DFT results

hexagonal LaIrGe (space group P6_3/mmc, no. 194), neutral hydrogen interstitial defect (H_i), 24-atom cell by PBEsol → N(E) within ~0.4 eV of EF 0.758 states/eV per atom
cubic Zr6AuSn (space group Pm-3, no. 200), substitutional indium on the tin site (In_Sn), 1 in 4 by r²SCAN-L → N(E) within ~0.4 eV of EF 0.891 states/eV per atom